{"formula": "In-Ga-Zn oxide (amorphous, 3:1:1 metal atomic ratio)", "case": "O atom (bonded to 2 In, 1 Ga and 1 Zn; 3.20 Å from the defect) at an O vacancy (charge +2; the missing O was bonded to 2 In and 2 Zn; nearest metals Zn at 2.2 Å, Zn at 2.7 Å, In at 2.9 Å, Ga at 3.1 Å and Ga at 3.1 Å)", "xc": "LAK on r2SCAN geometries", "remark": "such values missed their lab check; a learned potential made the glass", "quadrupole coupling C_Q of ¹⁷O [MHz]": 2.74}
{"formula": "step in which adsorbed CH3C(O)CHC(CH2)O and adsorbed O react to give adsorbed CH2C(O)CHC(CH2)O and adsorbed OH on Ru(10-11)", "xc": "rev-vdW-DF2", "remark": "not checked against measurements", "reaction energy (each species adsorbed separately) [eV]": 0.09}
{"formula": "beta-Si3N4", "case": "Au-for-Si substitution (AuSi), net spin 1 μB at charge -2 and 0 μB at charge -3", "xc": "HSE", "remark": "such energies were too low in their lab check", "vertical emission energy if radiative (electron capture at charge -2) [eV]": 1.50, "vertical photoionization energy (electron release from charge -3) [eV]": 3.36, "vertical emission energy if radiative (hole capture at charge -3) [eV]": 2.41, "vertical photoionization energy (hole release from charge -2) [eV]": 4.27}
{"formula": "nickel tin phosphide (Ni2SnP)", "sg": "Pnma, No. 62", "case": "r2SCAN structure, axes b < c < a", "xc": "HSE", "ballistic conductance per area (across the (111) plane) [×10¹⁵ S/m²]": 0.573}
{"formula": "In-Ga-Zn oxide (amorphous, 1:3:2 metal atomic ratio)", "case": "O atom (bonded to 2 Ga and 1 Zn; 3.10 Å from the defect) at an O vacancy (charge +2; the missing O was bonded to 1 In, 1 Ga and 2 Zn; nearest metals In at 2.4 Å, Zn at 2.5 Å, Zn at 2.8 Å, Ga at 3.0 Å and Ga at 3.3 Å)", "xc": "r²SCAN", "remark": "not checked against measurements; a learned potential made the glass; without the cell's charged background, about 0.2 eV higher per unit of positive charge; with the core hole its sign may differ", "initial-state O 1s binding-energy shift (relative to its element's mean in the defect-free film) [eV]": 0.38, "initial-state O 1s binding-energy shift (relative to the same atom without the defect) [eV]": -0.20}
{"formula": "In-Ga-Zn oxide (amorphous, 2:2:1 metal atomic ratio)", "case": "O atom (bonded to 1 Ga and 2 Zn at 1.88 to 2.03 Å), defect-free, quenched sample 1", "xc": "r2SCAN with semicore states", "remark": "such values missed their lab check; a learned potential made the glass", "quadrupole coupling C_Q of ¹⁷O [MHz]": -3.25}
{"formula": "amorphous Al2O3 with one added Ni atom", "case": "mean over cells' lowest sites", "xc": "r2SCAN+rVV10 on r2SCAN geometries", "remark": "not checked against measurements; a learned potential made the glass; charge or spin leaves the guest in some cells; an electronic state is unsure; inside a band", "transition level above valence band (+3/+2) [eV]": -0.37}
{"formula": "InGaZnO4 (amorphous, low density, 5.24 g/cm³)", "case": "In atom (with a share of the trapped electrons; neighbours O at 2.12, 2.14 and 2.34 Å; nearest metal Zn at 2.82 Å; 1.46 Å from the defect) at an O vacancy (charge 0; the missing O was bonded to 2 In and 2 Zn; nearest metals In at 1.5 Å, Zn at 2.3 Å, In at 2.3 Å, Zn at 3.3 Å and Ga at 3.4 Å)", "xc": "HSE06 ΔSCF on r2SCAN geometries", "remark": "not checked against measurements; a learned potential made the glass", "core-level In 3d binding-energy shift (relative to its element's mean in the defect-free film) [eV]": 0.03}
{"formula": "gaseous Rh(thd)(CO)", "case": "name: carbonyl(2,2,6,6-tetramethyl-3,5-heptanedionato)rhodium", "xc": "ωB97M-V//ωB97X-D3(BJ)", "Rh 4d share of the orbital emptied by vertical ionization [%]": 83, "Rh 5s share of the orbital emptied by vertical ionization [%]": 10, "O 2p share of the orbital emptied by vertical ionization [%]": 5, "root-mean-square radius of the orbital emptied by vertical ionization [Å]": 1.2}
{"formula": "[Ru(H2O)6]3+ + C6H8N3O2- = [Ru(C6H8N3O2)(H2O)3]2+ + 3 H2O (aqueous)", "case": "ligand, in any protonation state: L-histidinate", "xc": "r2SCAN-D4/SMD//B3LYP-D4 with 12 explicit outer waters", "remark": "the same calculation in ωB97M-V/SMD missed its lab check; the method's mean absolute error on like measurements is 1.9 log units", "log10 of the binding constant at 25 °C": 26.1}
{"formula": "the reaction MoO2Br2* → MoO2Br* + Br* on Mo(110) precovered with 10.7 O per nm²", "case": "1.12 nm² cell", "xc": "harmonic transition-state theory on rev-vdW-DF2", "remark": "this method missed its lab check on clean surfaces' barriers; the layer has a lower arrangement that the search missed; the barrier may be too high, as the path starts above the reactants' lowest state; the layer rearranges into a higher form than its reference, and a lower one may exist", "log10 of the reaction probability per collision from the gas (300 °C, if the layer doesn't block it)": 0.0}
{"formula": "pair of neutral Zr and Tl atoms in vacuum", "case": "lowest electronic state found, relative to the separate atoms", "xc": "scalar-relativistic MP2", "remark": "not checked against measurements; lacks spin-orbit coupling, which matters here", "interaction energy (1.8 Å apart) [eV]": 11.57, "interaction energy (2 Å apart) [eV]": 4.943, "interaction energy (2.4 Å apart) [eV]": -0.309}
{"formula": "the gas-phase reaction Si(NHMe)(NMe2)3 → Si(NMe2)3 + NHMe", "xc": "PBE0-D3(BJ)", "remark": "not checked against measurements", "bond dissociation enthalpy at 298 K [kJ/mol]": 414.7, "reaction entropy at 298 K and 1 bar [J/(mol K)]": 201}
{"formula": "wurtzite AlN with In on 16.7% of the cation sites, with the dopants filling whole columns along c", "case": "stress-free, Al40In8N48 cell, single domain", "xc": "LDA", "remark": "the same calculation in r2SCAN+rVV10 missed its lab check", "piezoelectric constant d33 [pm/V]": 5.9, "piezoelectric constant d31 [pm/V]": -2.6, "piezoelectric constant d15 [pm/V]": -3.9, "piezoelectric constant d33,f of a clamped film (along c) [pm/V]": 4.28}
{"formula": "surface reaction CH3C_ads → CH2C_ads + H_ads on single-crystal Cu(111)", "xc": "rev-vdW-DF2", "C-H distance in the transition state (breaking bond) [Å]": 1.59, "magnitude of the transition state's imaginary frequency (rigid slab) [cm-1]": 1125, "net Bader charge on the adsorbate in the transition state [e]": -0.56, "zero-point correction to the forward barrier [eV]": -0.16}
{"formula": "amorphous SiO2 with free OH (rearranged, 4.1 HCl adsorbed per nm²)", "case": "removal of one surface atom as H2O(g), 1.45 nm² cell", "xc": "rev-vdW-DF2//r2SCAN+rVV10", "remark": "not checked against measurements; a rebuilt layer, which a real surface needn't reach; an upper bound; one patch of a glass that a learned potential made", "removal energy (at the easiest site found, with any ligands taken from the surface) [eV]": 0.58}